Computed values

[DFT (PBE)] Ni₃CoSi₄ (space group Pm), +1.5% isotropic strain within the (010) plane: density of states within about 0.2 eV of the Fermi level = 0.296 states/eV per atom, energy relative to the unstrained cell = 1.450 meV/atom, mean in-plane stress, positive in tension = 1.464 GPa
[revTPSS] cubic perovskite BaRuO3 (space group Pm-3m), +2.25% shear strain between [110] and [001]: density of states within about 0.2 eV of the Fermi level = 0.362 states/eV per atom, spin polarisation near the Fermi level = -21.78 %, largest spin moment on one atom = 1.471 μB
[DFT (PBEsol)] MoTiN (space group Imma), ε_[010] = +1%, uniaxial: density of states within about 0.2 eV of the Fermi level = 0.604 states/eV per atom, energy relative to the unstrained cell = 1.479 meV/atom, uniaxial stress, positive in tension = 3.991 GPa
[optB88-vdW] B1 lanthanum monoarsenide (remark: doubtful): density of states within about 0.2 eV of the Fermi level = 0.102 states/eV per atom
[vdW-DF] TaHfC₂ (space group P4̄m2), +1% isotropic strain within the (100) plane: density of states within about 0.2 eV of the Fermi level = 0.351 states/eV per atom, mean Fermi velocity = 5.674 10⁵ m/s, energy relative to the unstrained cell = 2.936 meV/atom, mean in-plane stress, positive in tension = 3.066 GPa
[DFT (PBE)] TiSiN (space group I4̄m2): density of states within about 0.2 eV of the Fermi level = 0.736 states/eV per atom, Drude plasma energy (mean over directions) = 3.455 eV, Drude plasma energy (in the basal plane) = 3.176 eV, Drude plasma energy (along c) = 3.955 eV, resistivity times mean free path, ρλ (mean over directions) = 13.50 10⁻¹⁶ Ω m², resistivity times mean free path, ρλ (in the basal plane) = 13.72 10⁻¹⁶ Ω m²
[DFT (PBEsol)] V3Sb2 (space group R-3m), +2% biaxial strain in the (0001) plane: density of states within about 0.2 eV of the Fermi level = 0.918 states/eV per atom
[DFT (PBE)] BSi₂N (space group Pmm2): density of states within about 0.2 eV of the Fermi level = 0.179 states/eV per atom, mean Fermi velocity = 8.103 10⁵ m/s
[DFT (r2SCAN)] elemental antimony (space group Pm3̄m) (remark: doubtful): density of states within about 0.2 eV of the Fermi level = 0.474 states/eV per atom
[DFT (PBE)] NbTaP₂ (space group P3m1) (remark: doubtful): density of states within about 0.2 eV of the Fermi level = 0.405 states/eV per atom
[DFT (PBEsol)] Al₄CuRu (space group Cmmm), (100) biaxial strain, ε_∥ = -1.5%, ε_⊥ = 0: density of states within about 0.2 eV of the Fermi level = 0.318 states/eV per atom, energy relative to the unstrained cell = 6.960 meV/atom, mean in-plane stress, positive in tension = -5.479 GPa
[DFT (PBEsol)] WLaP₃ (space group R3̄c) (remark: doubtful): density of states within about 0.2 eV of the Fermi level = 0.386 states/eV per atom
[DFT (PBEsol)] Ru₅Nb₂Ta₃ (space group P4/mmm), -1% isotropic strain within the (110) plane: density of states within about 0.2 eV of the Fermi level = 1.002 states/eV per atom, mean in-plane stress, positive in tension = -2.968 GPa
[TPSS] rock-salt carborundum: density of states within about 0.2 eV of the Fermi level = 0.122 states/eV per atom
[DFT (PBEsol)] TaTiO₄ (space group I4̄m2): density of states within about 0.2 eV of the Fermi level = 0.690 states/eV per atom, spin polarisation near the Fermi level = 87.96 %, largest spin moment on one atom = 0.506 μB
[optB88-vdW] PtRh (space group P4/mmm), -1.6% isotropic strain within the (110) plane: density of states within about 0.2 eV of the Fermi level = 1.831 states/eV per atom, energy relative to the unstrained cell = 7.064 meV/atom, mean in-plane stress, positive in tension = -5.558 GPa
[SCAN] TaHfCN (space group R3m), using the HfZrCN cell parameters: density of states within about 0.2 eV of the Fermi level = 0.316 states/eV per atom, mean Fermi velocity = 7.099 10⁵ m/s
[DFT (LDA)] NiFeW₄B₄ (space group C2/m), +3% isotropic strain within the (100) plane: density of states within about 0.2 eV of the Fermi level = 0.410 states/eV per atom
[LAK] Ir2NiSi6 (space group P-3m1): density of states within about 0.2 eV of the Fermi level = 0.223 states/eV per atom
[DFT (PBEsol)] Bi₂Pd₃S₂ (space group R3̄m), [0001]–[11̄00] shear strain: +2.4%: density of states within about 0.2 eV of the Fermi level = 0.449 states/eV per atom, energy relative to the unstrained cell = 1.254 meV/atom, shear stress = 0.825 GPa
[DFT (PBE)] ZrCu (space group Cm), +1.5% isotropic strain within the (001) plane: density of states within about 0.2 eV of the Fermi level = 1.043 states/eV per atom, energy relative to the unstrained cell = 2.649 meV/atom, mean in-plane stress, positive in tension = 1.867 GPa
[r²SCAN+rVV10] MnFeO2 (space group I41/amd): density of states within about 0.2 eV of the Fermi level = 0.479 states/eV per atom, spin polarisation near the Fermi level = -72.89 %, largest spin moment on one atom = 4.449 μB
[DFT (PBEsol)] gupeiite (triiron silicide): density of states within about 0.2 eV of the Fermi level = 0.787 states/eV per atom, mean Fermi velocity = 2.466 10⁵ m/s, spin polarisation near the Fermi level = -6.59 %, largest spin moment on one atom = 2.498 μB [experiment: ordered moment = 2.3 μB (DO3, for Fe, B site, neutron diffraction)]
[revPBE] BiSnBaNaO₆ (space group F4̄3m) (remark: doubtful): density of states within about 0.2 eV of the Fermi level = 0.135 states/eV per atom